Calculated properties

ZrCp(NMe2)3 adsorbed on bare Ge(100), with buckled dimers (p(2×2)), coverage 0.78 per nm², intact; rev-vdW-DF2//r2SCAN+rVV10 (remark: the same calculation in r2SCAN+rVV10 missed its lab check); energy of adsorption, negative when adsorption is favorable: -1.54 eV
H* + RuCl4* → HCl* + RuCl3* on Ru/Si-terminated CsCl-type RuSi(110); harmonic transition-state theory on r2SCAN+rVV10//rev-vdW-DF2 (remark: the same calculation in rev-vdW-DF2 missed its lab check on barriers; only an estimate, as no saddle converged); 200 °C forward rate constant per site at unit coverages, log10(k/s⁻¹): 1.3; 300 °C forward rate constant per site at unit coverages, log10(k/s⁻¹): 3.5; 400 °C forward rate constant per site at unit coverages, log10(k/s⁻¹): 5.1; log10 kb (s⁻¹ per site, unit coverages) at 300 °C: 9.7
free-standing (001) slab of polar orthorhombic (Pca21) HfO2 with 6 cation layers, [001] polar axis, oxygen replaced with nitrogen on the positive face and with fluorine on the negative, 1 per face per 26 Å² cell; r2SCAN+rVV10 (remark: not checked against measurements; the k-mesh can miss a band edge); ionization energy (IE) of the surface toward which the polarization points: 7.04 eV; ionization energy (IE) at the face with negative polarization charge: 7.37 eV; electron affinity of the positive polar surface: 3.25 eV; electron affinity of the negative polar surface: 3.58 eV; calculated Eg (counting any surface states): 3.79 eV
SiCl2 adsorbed on Si(100)-(2×1), with one OH and one H on each dimer, and every OH on the same side of the row, coverage 0.85 per nm², intact; HSE06-D3//r2SCAN+rVV10 (remark: not checked against measurements; at best metastable, as a reacted form is lower in r2SCAN+rVV10); energy of adsorption, negative when adsorption is favorable: -1.30 eV
adsorbed Al(N(CH3)2)F2 on γ-TiAl(110) with Al termination; detailed balance with unit sticking on r2SCAN+rVV10//rev-vdW-DF2 (remark: the same calculation in rev-vdW-DF2 missed its lab check on binding energies; the slab's lower magnetic state isn't used); log10(k_des/s⁻¹) at 200 °C: -10.9; log10(k_des/s⁻¹) at 300 °C: -5.8; log10(k_des/s⁻¹) at 400 °C: -2.3
IGZO (P2/m, #10), selenium dopant on an oxygen site, Ga and Zn ordered in rows, charge +3, spin 1/2, on the O site with 1 Ga and 3 In at a mean 2.15 Å, about C1 symmetry, nucleus: In with 5 O at 2.08 to 2.25 Å and 1 Se at 2.89 Å, 2.89 Å from the atom with the most spin; DD-PBE0 on HSE06 geometries (remark: this charge is never the stable one); e²Qq/h of ¹¹⁵In: 210 MHz; N↑ − N↓ in the atom's Voronoi cell: 0.009 electrons
gaseous BaI2, name: barium diiodide; ωB97M-V//ωB97X-D3(BJ); contribution of barium 6s atomic orbitals to the molecular orbital holding the excess electron in the relaxed anion: 70 %; share of the attached electron's orbital in the relaxed anion not accounted for by the isolated atoms' occupied shells: 25 %; root-mean-square (RMS) radius of the orbital occupied by the extra electron in the geometry-optimized anion: 3.1 Å
wurtzite ZnO with 16.7% Mg on the cation sublattice, (0001) film, -3% epitaxial strain, one Zn40Mg8O48 SQS supercell; DFT-LDA (remark: not checked against measurements); cell parameter a: 3.099 Å; unit-cell dimension along the c axis: 5.294 Å
Si dangling bond with one Ge, one O and one Si neighbour near the interface of HfO2/SiO2 on (001)-oriented Si0.75Ge0.25 strained to Si, 0.6 Å into the Si0.75Ge0.25 from interface 1, the upper (001) face of Si0.75Ge0.25 against SiO2, total charge 0, reaction: Si• + HF → Si-F + H; RPBE (remark: one path at one site in one model; the released atom ends up bonded, not free; the reactants have a lower arrangement; not checked against measurements); forward activation energy: 0.83 eV; reaction energy: -0.71 eV
attack by H3PO4(aq) on the SiON model cluster Si(NH2)3-OSiH3 with rupture of the Si–O bond, 3 extra explicit H2O, [etchant] = 1 M, associative alternative to the lowest pathway found; PBE0-D3(BJ)/SMD//B3LYP-D4 (remark: this method missed its lab check); overall free-energy barrier ΔG‡ (25 °C, largest climb from the reactants or any earlier minimum): 113.5 kJ/mol
CH3O* on Al/Rh-terminated RhAl(110), 1.01 nm² of surface per periodic cell; RPBE//rev-vdW-DF2 (remark: not checked against measurements; the surface itself rearranges; at best metastable in rev-vdW-DF2; may be far too high, as forms that rebuild the surface were set aside); average formation energy ΔE_form per adsorbed species at 12.9 adsorbates/nm², with gaseous CH4, H2O and H2 as references: 2.05 eV
Mo3Ir (Pm-3n), r2SCAN structure; r2SCAN + SOC + Boltzmann transport with a constant mean free path (remark: the same calculation in r2SCAN missed its lab check; the lattice has imaginary phonons at 295 K in one or more functionals; the mean Hall coefficient's sign depends on the scattering that is assumed); 1/(e·abs(mean RH)) at 295 K: 37.7 ×10²² cm⁻³; Hall mobility μH at 295 K per nanometer of mean free path: 0.149 cm² V⁻¹ s⁻¹
amorphous GaZnO_x (Ga/Zn = 2/1), Ga atom (bonded to 4 O; 2.70 Å from the defect) at interstitial H (charge -1; as a hydroxyl; nearest metals Ga at 2.4 Å, Zn at 2.4 Å, Ga at 2.7 Å, Ga at 2.9 Å and Ga at 2.9 Å); r2SCAN meta-GGA (remark: not checked against measurements; a learned potential made the glass; metals trap two of the electrons, and in HSE06 such forms are almost never as stable as charge +1; includes a lasting rearrangement of the glass; without the cell's charged background, about 0.2 eV higher per unit of positive charge; with the core hole its sign may differ); initial-state contribution to the Ga 1s binding energy shift from the average over Ga atoms in the defect-free film: -0.02 eV; initial-state contribution to the Ga 1s binding energy shift, referenced to the same atom with no defect present: 0.12 eV
hydrogen-passivated silicon (001) 2×1 surface having SB steps without rebonded edge atoms, reaction Cl(g) + H* → HCl(g) (abstraction by a radical) at a surface Si atom at a step's edge, cell cross-section 4.73 nm² parallel to the surface; RPBE//r2SCAN+rVV10 (remark: r2SCAN+rVV10 missed its lab check on barriers; a barrierless path may exist; an electron probably moves on adsorption; other bonds change too; the surface has already gained unpaired spins); surface reaction barrier from the adsorbed reactant, E_act: 0.92 eV
dehydrated amorphous SiO2 with 1.4 free OH groups per nm² and strained, exposed Si atoms, SiCl4 adsorbed, cell footprint 1.45 nm²; r2SCAN+rVV10 (remark: one patch of a glass that a learned potential made; the slab has a lower form); d_min(Cl_molecule–H_surface): 2.41 Å; net Bader charge of the adsorbed molecule: 0.03 e
near-interface oxygen vacancy in a-Al2O3/a-In3GaZn2O8, d = 3.9 Å from interface 1 into a-In3GaZn2O8, first shell 1 Ga / 2 In / 1 Zn, EF = EV (a-In3GaZn2O8), μ ref. O2 molecule; r2SCAN meta-GGA (remark: one site in one model; not converged with the cell's size; not checked against measurements); defect formation energy E_f for q = 0: 3.32 eV
thermal ALD of IrSi on Si-terminated IrSi(011) (axes b < a < c) from Ir(CH2CHCH2)3, then SiH3CH3, doses: 10 Pa for 2 s then 100 Pa for 10 s, with 5 s purges; a mean-field microkinetic model on rev-vdW-DF2 (worse than guessing on published processes) (remark: this model missed its lab check; growth from the precursor alone may be false; the model has no sink for the precursor's carbon, so any that stays limits growth; unlimited, CVD-like growth from an endless supply of gas, off the film's composition, with solid C favoured); net per-cycle Ir growth at 300 °C: 7.8 atoms/nm²; net per-cycle Si growth at 300 °C: 13 atoms/nm²; net per-cycle Ir growth at 400 °C: 430 atoms/nm²; net per-cycle Si growth at 400 °C: 710 atoms/nm²
SiO2/Si0.5Ge0.5(001) strained to Si, Si atom (bonded to 1 H at 1.48 Å, 2 Si at 2.37 to 2.40 Å and 1 Ge at 2.39 Å; 0.8 Å into the Si0.5Ge0.5 from the interface) in a stack; HSE06 ΔSCF (remark: atoms' shifts narrowly missed their lab check; one small model of the interface; the alloy is an ordered stand-in; the frozen core made Si's shifts 12% too large in test molecules); silicon 2p binding energy minus its average over the interior of the Si0.5Ge0.5: 0.12 eV
interstitial oxygen in amorphous indium gallium oxide (In:Ga = 2:1), site with a peroxo group for q = 0, binding Ga (1.88 Å) and In (2.39 Å) through one O, Ga (1.90 Å) and In (2.23 Å) through the other; HSE06 (relaxed in HSE06) (remark: a learned potential made the glass; not checked against measurements, and a related check on crystals missed; one site in one model; a lower form of another sort isn't counted); defect correlation energy U_eff: -1.22 eV
interstitial hydrogen in amorphous gallium zinc oxide (Ga:Zn = 1:5), realization no. 7 of the 150-atom cell, electron chemical potential at the CBM, atomic reference ½H2; HSE06 (relaxed in HSE06) (remark: a learned potential made the glass; not checked against measurements); min. E_f over sites (charge state +1): -0.95 eV; E_form at the most stable site (q = -1, hydride only for q = -1): 0.33 eV
amorphous Ta2O5 with 4.7 OH per nm², reaction O-H* + O-Hf(NMe2)3* → (O)2Hf(NMe2)2* + HNMe2 (later ligand exchange; following O-H* + Hf(NMe2)4 → O-Hf(NMe2)3* + HNMe2; the grafted Hf is bonded to one O and one OH of the surface), 1.27 nm² cell; r2SCAN+rVV10 (remark: one patch of a glass that a learned potential made; the initial surface has a lower form); zero-point vibrational energy (ZPVE) correction to the reaction energy for forming the separated products: 0.03 eV
sapphire (alumina), silicon dopant on an aluminum site, charge 0, spin 1/2, about C3 symmetry, nucleus: Al with 6 O at 1.92 Å, 2.81 Å from the atom with the most spin; r2SCAN on HSE06 geometries (remark: this charge is never the stable one); aluminum-27 nuclear quadrupole coupling eQV_zz/h: 1.67 MHz; N↑ − N↓ in the atom's Voronoi cell: -0.001 electrons
an O vacancy with added N near the interface of amorphous Al2O3 on amorphous InGaZn4O7, 1.9 Å into the amorphous Al2O3 from interface 1; r2SCAN meta-GGA (remark: one site in one model; a metastable level in HSE06; includes a wider rearrangement of the stack; its depth differs with its charge; the same calculation in HSE06 missed its lab check); (+3/+2) charge transition level above the VBM of amorphous InGaZn4O7: 1.20 eV; (+2/+1) charge transition level above the VBM of amorphous InGaZn4O7: 0.67 eV
bare C54-phase TiSi2(001), Mo atom (bonded to 6 F, and to 2 Si of the surface) of intact adsorbed MoF6, θ = 0.64 nm⁻²; PBEsol ΔSCF on r2SCAN+rVV10 geometries (remark: not checked against measurements; the thin slab distorts; the surface is metastable, as it has a lower form; partly dissociated, with a bond stretched by over 18%; at best metastable, as a reacted form is lower; a bond of the surface opens; less sure for a transition metal in a compound); ΔBE(Mo 3d5/2) vs. Mo bonded to 6 F in gas-phase MoF6, after adding the work function Φ of the adsorbate-free surface: -9.95 eV
the reaction Al(N(CH3)3)* → Al* + N(CH3)3* on Mo(110); harmonic transition-state theory on r2SCAN+rVV10//rev-vdW-DF2 (remark: the same calculation in rev-vdW-DF2 missed its lab check on barriers); log10 k_fwd (s⁻¹) at 200 °C: 2.0; log10 k_fwd (s⁻¹) at 300 °C: 4.0; log10 k_fwd (s⁻¹) at 400 °C: 5.3; log10 kb (s⁻¹ per site, unit coverages) at 300 °C: 6.9
polar orthorhombic (Pca21) ZrO2 with N on 3.12% of the anion sites and compensating vacancies on 1.56% of the O sites, single-domain (001)-oriented film, -2% biaxial strain, Zr32O61N2 supercell, axis 1 along the long axis, axis 3 along the polarization referenced to fluorite; r2SCAN meta-GGA (remark: not checked against measurements; functionals disagree widely); stress-form piezoelectric constant (e33): -0.40 C/m²
amorphous 1:1:2 indium-gallium-zinc oxide, O atom (bonded to 1 In, 1 Ga and 2 Zn at 1.92 to 2.12 Å), melt-quench model no. 2, without defects; r2SCAN with semicore states (remark: such values missed their lab check; a learned potential made the glass); ¹⁷O NMR quadrupolar coupling parameter C_Q: -2.01 MHz
amorphous 2:1:1 indium-gallium-zinc oxide, O atom (bonded to 2 In, 1 Ga and 1 Zn; 2.41 Å from the defect) at an O vacancy (charge +2; the missing O was bonded to 1 In, 1 Ga and 1 Zn; nearest metals Ga at 2.1 Å, Zn at 2.1 Å, In at 2.3 Å, In at 3.7 Å and In at 3.8 Å); HSE06 on r2SCAN geometries (remark: such values missed their lab check; a learned potential made the glass); ¹⁷O NMR quadrupolar coupling parameter C_Q: -3.48 MHz
pristine GaN(10-10), C atom (in CH3; bonded to 3 H, and to Ga of the surface) of reacted SiMe3(NMe2) (split into C4H12NSi (on Ga and N) and CH3 (on Ga)), θ = 1.01 nm⁻²; r2SCAN+rVV10 (remark: other products may be lower); bond length d(C-H): 1.09 Å; adsorbate–substrate bond distance d(C–Ga): 1.98 Å; z coordinate relative to the highest non-hydrogen atom of the slab without adsorbate: 2.0 Å
amorphous InGaO_x (In/Ga = 1/5), O atom (bonded to 1 In and 2 Ga; 3.43 Å from the defect) at interstitial H (charge +1; as a hydroxyl; nearest metals Ga at 2.3 Å, Ga at 2.6 Å, Ga at 2.6 Å, Ga at 2.7 Å and Ga at 2.9 Å); r2SCAN meta-GGA (remark: such values missed their lab check; a learned potential made the glass); ¹⁷O NMR quadrupolar coupling parameter C_Q: 5.51 MHz; quadrupolar asymmetry: 0.75
CH3N(C)CH2CN(CH3)CH3 adsorbed on the Ni(111) surface; optB88-vdW//rev-vdW-DF2 (remark: the same calculation in rev-vdW-DF2 missed its lab check); reaction energy to form it from the gases CH4, NH3 and H2: 5.80 eV
the reaction Al(N(CH3)2)2* + ScBr3* → Al(N(CH3)2)2Br* + ScBr2* on Al/Sc-terminated Al3Sc(111); harmonic transition-state theory on rev-vdW-DF2 (remark: this method missed its lab check on barriers); 200 °C forward rate constant per site at unit coverages, log10(k/s⁻¹): 3.5; 300 °C forward rate constant per site at unit coverages, log10(k/s⁻¹): 5.0; 400 °C forward rate constant per site at unit coverages, log10(k/s⁻¹): 6.0